Compound	Space group	Method	Result
At6VZr	P-31m, No. 162	r2SCAN+rVV10 shifted to the HSE06 gap	refractive index at long wavelengths 2.54; electronic permittivity 6.43; refractive index at 589 nm 3.71; birefringence at long wavelengths 0.328; birefringence at 589 nm 2.429; onset of direct absorption at 1 per μm 2.06 eV
Ir5Ru3	Cmmm, No. 65	r2SCAN meta-GGA	nearest neighbours (Ru–Ir) 2.69 Å; nearest neighbours (Ru–Ru) 2.69 Å; nearest neighbours (Ir–Ir) 2.70 Å
Na2HI	P4/nmm	r2SCAN meta-GGA	electrons per atom (filled shells, H 1s) 1.6; band centre from the valence band top (filled shells, H 1s) -0.55 eV; electrons per atom (filled shells, I 5p) 5.7; band centre from the valence band top (filled shells, I 5p) -1.48 eV
garnet-type Ca3Ge3In2O12	-	r2SCAN meta-GGA	mean electron effective mass 0.36 m_e
Cs2K4Mg2O5	C2/m, No. 12	r2SCAN meta-GGA	mean electron effective mass 0.45 m_e
Ir5MoV4	P4/mmm, No. 123	r2SCAN meta-GGA	absorption of a small sphere in water (400 to 700 nm) 7.4 μm²/μm³; absorption of a small sphere in water (700 to 1350 nm) 4.0 μm²/μm³
BiFe2O6Sc	R3, No. 146	HSE06 hybrid DFT	sizes of the largest moments within atomic spheres (Fe) 3.98 μB
Ag6Al4Y	P-6m2, No. 187	r2SCAN meta-GGA	shear modulus 30.0 GPa; Young's modulus 81.6 GPa; Poisson ratio 0.36; density 7.03 g/cm³; hydrostatic bulk modulus 96.7 GPa; universal anisotropy index 0.61
Ba2Ga6PtRh	R-3m, No. 166	r2SCAN meta-GGA	resistivity times mean free path along worst axis 34.1 ×10⁻¹⁶ Ω m²
C16H38N4O4	P-1, No. 2	r2SCAN+rVV10	electrons per atom (filled shells, C 2p) 2.9; band centre from the valence band top (filled shells, C 2p) -3.81 eV; electrons per atom (filled shells, H 1s) 0.7; band centre from the valence band top (filled shells, H 1s) -4.52 eV; electrons per atom (filled shells, O 2p) 4.8; band centre from the valence band top (filled shells, O 2p) -2.82 eV
Rb2CrU3O12	R-3m	r2SCAN+U	hole mass (in the ab plane) 3.2 m_e; hole mass (along c) 2.3 m_e
AlCa2Cu4Si3	P-4m2, No. 115	r2SCAN meta-GGA	reflectance (450 nm) 39 %; reflectance (550 nm) 46 %; reflectance (633 nm) 53 %; reflectance (650 nm) 55 %
Ag2O7Pt2	Fd-3m, No. 227	r2SCAN meta-GGA	nearest neighbours (Pt–O) 1.96 Å; nearest neighbours (Ag–O) 2.18 Å
SrCoO3	C2/c	HSE06 hybrid DFT	calculated band gap 2.92 eV
H6N2RbSe	C2/c, No. 15	r2SCAN+rVV10	volume 13.1 Å³/atom
Sc5Zr	Amm2, No. 38	r2SCAN meta-GGA	states at the Fermi level 1.12 per eV per atom